AlFe2Mo (Fm-3m, cubic), (110)-oriented surface, 8.2 Å thin film | DFT (PBEsol) (remark: not the ground state) | WF: 4.8 eV
ScGe (scandium monogermanide) (Pnma, orthorhombic), (001)-oriented surface, 8.1 Å thin film | hybrid DFT (HSE06) (remark: doubtful: it includes the strain energy of another functional's geometry) | specific surface energy: 1.7 J/m^2
Ga6NiCo5 (Cmmm, orthorhombic), (010)-oriented surface, 18.1 Å thin film | hybrid DFT (HSE06) (remark: doubtful: it includes the strain energy of another functional's geometry) | specific surface energy: 1.0 J/m^2
SrY2Ni4Ga2 (C2/m), (010) surface, 4.1 Å film | hybrid DFT (HSE06) | WF: 2.7 eV
HgScRbBr6 (P312, trigonal), neutral point defect H_i, 27-site supercell, all Δμ = 0 relative to the elemental phases | DFT-LDA (remark: doubtful: it includes the strain energy of another functional's geometry) | energy of formation: 1.4 eV
CaAuBi2 (P4/nmm), (100) surface, 11.7 Å film | r2SCAN-L (remark: doubtful: it includes the strain energy of another functional's geometry) | specific surface energy: 0.5 J/m^2
Ti2Ru5Al3 (P2/m), (110) surface, 11.1 Å film | DFT (PBEsol) | average DOS within approximately ±0.2 eV of the Fermi level: 0.642 states/eV per atom
ZnCu2PdY4 (R-3m, rhombohedral) | DFT (PBEsol) | average volume per atom: 21 Å³/atom
SrPdIn4 (Cmcm) | DFT (r2SCAN) | formation energy per atom: -0.6 eV/atom
InCu4Au (F-43m, cubic), point defect Mg_In, 1 out of 4 | PET-OMat-S (machine-learned potential) | substitution energy E_sub: -0.8 eV
Mg4Co3RhSi2 (Amm2) | vdW-DF-cx | average DOS within approximately ±0.4 eV of the Fermi level: 0.558 states/eV per atom
A15 PtTa3 | DFT (r2SCAN) | incompressibility: 241 GPa
SnGeSe4 (P-42c) | PET-OMAD-S (machine-learned potential) | formation energy per atom: -0.2 eV/atom
Ga2TiZr5C2 (Amm2, orthorhombic) | DFT (r2SCAN) | average DOS within approximately ±0.4 eV of the Fermi level: 0.649 states/eV per atom | mixing energy relative to Ti3GaC and Zr3GaC in the Cmcm structure: 22.79 meV atom⁻¹
MnNaCs2H6 (P-3m1, trigonal), (11-20)-oriented surface, 6.2 Å thin film | hybrid DFT (HSE06) | specific surface energy: 0.2 J/m^2
Mo2S2SeTe (Cm, monoclinic) | r2SCAN+D3(BJ) | direction-averaged hole mass m_h (harmonic mean): 1.043 mₑ
Sr2Ag4GaSn3 (C222), Ba substituting for Sr, 1 in 6 | hybrid DFT (HSE06) | substitution energy E_sub: -0.2 eV
Sc6NiGa2 (P-62m), neutral Sc interstitial, 27-atom cell, from the pure elements | PET-OMat-S (machine-learned potential) | energy of formation: 1.3 eV
magnesium metasilicate post-perovskite, point defect As_Mg, 1 out of 6 | DFT (r2SCAN) | total spin magnetic moment of the cell: 1 μ_B | max. atomic spin moment m_s: 0.272 μ_B
Ag3TeS3 (P21/m, monoclinic), (001)-oriented surface, 8.1 Å thin film | r2SCAN+SOC | average DOS within approximately ±0.2 eV of the Fermi level: 0.288 states/eV per atom
In3PtY4 (P4/mmm, tetragonal), (110)-oriented surface, 7.5 Å thin film | hybrid DFT (HSE06) | WF: 3.6 eV
AgY3Mg2 (P4/mmm, tetragonal) | hybrid DFT (HSE06) (remark: doubtful: it includes the strain energy of another functional's geometry) | formation energy per atom: -0.2 eV/atom
Sn4Ge11Si (P3m1, trigonal), point defect Pb_Sn (site 3 of 4), 1 out of 12 | optPBE-vdW | average DOS within approximately ±0.4 eV of the Fermi level: 0.156 states/eV per atom
Ga4NiCa (Pmma, orthorhombic) | DFT (r2SCAN) | average DOS within approximately ±0.4 eV of the Fermi level: 0.289 states/eV per atom
full-Heusler Co2MnGe, point defect Ru_Ge, 1 out of 8 | BEEF-vdW | average DOS within approximately ±0.4 eV of the Fermi level: 0.475 states/eV per atom | spin polarization ratio near the Fermi energy: 34.14 % | total spin magnetic moment of the cell: 43.83 μ_B | max. atomic spin moment m_s: 3.084 μ_B
CuMgKS2 (P2/c, monoclinic), neutral point defect Vac_Mg, calculated in a cell of 40 atoms | hybrid DFT (HSE06) (remark: doubtful: a hybrid seldom loses a moment, so this one has probably kept a false state from its start) | theoretical width of the largest electronic gap close to E_F: 2.671 eV | theoretical ε(lowest unoccupied) − ε(highest occupied): 0.554 eV | total spin magnetic moment of the cell: 0.000 μ_B | max. atomic spin moment m_s: 0.407 μ_B
RhMg2 (Cmcm, orthorhombic), neutral point defect O_i, Mg-rich limit, 36-atom supercell | hybrid DFT (HSE06) (remark: doubtful: it includes the strain energy of another functional's geometry) | energy of formation: -2.6 eV
TaRuCoZn (F-43m), (110) surface, 8.5 Å film | hybrid DFT (HSE06) | average DOS within approximately ±0.2 eV of the Fermi level: 0.431 states/eV per atom
GaZnTiZr (I-4m2, tetragonal), (100)-oriented surface, 6.2 Å thin film | hybrid DFT (HSE06) | WF: 3.8 eV
Pb2Lu (I4/mmm, tetragonal), (001)-oriented surface, 11.0 Å thin film | DFT (r2SCAN) (remark: doubtful) | average DOS within approximately ±0.2 eV of the Fermi level: 0.586 states/eV per atom
AlInSc4, (11-20) film, ~7 Å thick, outermost Al replaced by Cd | hybrid DFT (HSE06) | theoretical electronic band gap: 0.0 eV
CoCeC2 (Cc, monoclinic) | DFT (r2SCAN) | formation energy per atom: -0.4 eV/atom